{"formula": "Rb2Li2PdO4", "sg": "C2/m, no. 12", "xc": "r2SCAN", "mean electron mass [m_e]": 3.80}
{"formula": "C5H5AgO4", "sg": "P21, no. 4", "xc": "r2SCAN+rVV10", "mean electron mass [m_e]": 8.20}
{"formula": "Cs2RbCd2Br7", "sg": "I4/mmm, no. 139", "xc": "r2SCAN+rVV10", "mean electron mass [m_e]": 0.40}
{"formula": "CsMg4SbP2", "sg": "P4/mmm, no. 123", "xc": "r2SCAN+rVV10", "mean electron mass [m_e]": 0.36}
{"formula": "Tl2InPuCl8", "sg": "P2/m", "xc": "r2SCAN+rVV10", "mean electron mass [m_e]": 41.00}
{"formula": "Mn(OH)Br", "sg": "C2/m, no. 12", "xc": "r2SCAN+U+rVV10", "mean electron mass [m_e]": 0.33}
{"formula": "Cs2WSe4", "sg": "Pnma, no. 62", "xc": "r2SCAN+rVV10", "mean electron mass [m_e]": 1.30}
{"formula": "MgMn5Cr(PO4)6", "sg": "P1, no. 1", "xc": "r2SCAN+U", "mean electron mass [m_e]": 2.40}
{"formula": "Sr2CdPuO6", "sg": "P21/c, no. 14", "xc": "r2SCAN", "mean electron mass [m_e]": 13.00}
{"formula": "Na3Np2TaN6", "sg": "C2/m", "xc": "r2SCAN", "mean electron mass [m_e]": 1.20}
{"formula": "C15H17F2NO2", "sg": "P21, no. 4", "xc": "r2SCAN+rVV10", "mean electron mass [m_e]": 12.00}
{"formula": "Tl2ThCl6", "sg": "P21/c, no. 14", "xc": "r2SCAN+rVV10", "mean electron mass [m_e]": 6.50}